Within harmonic transition-state theory on r2SCAN+rVV10//rev-vdW-DF2, the reaction N2O* → NO* + N* on Ru(0001) precovered with 4.9 C2H5 per nm² (1.02 nm² cell) (remark: the same calculation in rev-vdW-DF2 missed its lab check on clean surfaces' barriers; the layer has a lower arrangement that the search missed; the layer rearranges into a higher form than its reference, and a lower one may exist; the search may have missed a lower arrangement of the layer; any barrier to entering the layer is left out) is found to have a log10 γ (reaction probability per gas-phase collision with the surface, no blocking by the layer, 300 °C) of 0.0.

Within harmonic transition-state theory on RPBE//rev-vdW-DF2, the loss of one F atom from adsorbed MoF6 to the Mo(110) surface, leaving MoF5* and F*, at an oxygen precoverage of 10.7 atoms per nm² (lateral cell area: 1.12 nm²) (remark: the layer has a lower arrangement that the search missed; the layer rearranges into a higher form than its reference, and a lower one may exist; any barrier to entering the layer is left out) is found to have a log10 γ (reaction probability per gas-phase collision with the surface, no blocking by the layer, 300 °C) of -5.0.